{"compound": "ferroelectric o-phase (Pca21) Hf0.5Zr0.5O2 (111) layer between two grounded Ru (0001) contacts", "system": "6 cation planes thick, ordered alloy, hcp Ru strained to fit the film, abrupt single-domain model, polarization counted from cubic fluorite, with 1/2 F added for each outermost cation at its top interface, polarized toward the top interface, at the interface that the polarization points toward", "method": "r2SCAN+rVV10", "remark": "not checked against measurements; the film reconstructed here", "Δz_max of the film's O beyond its outermost cations [angstrom]": 1.00}
{"compound": "ferroelectric o-phase (Pca21) Hf0.5Zr0.5O2 (001) layer between two grounded W (110) contacts", "system": "8 cation planes thick, ordered alloy, bcc W strained to fit the film, abrupt single-domain model, polarization counted from cubic fluorite, with 1/2 H added for each outermost cation at its top interface, polarized away from the top interface, at the interface that the polarization points away from", "method": "r2SCAN+rVV10", "remark": "not checked against measurements", "Δz_max of the film's O beyond its outermost cations [angstrom]": 1.44}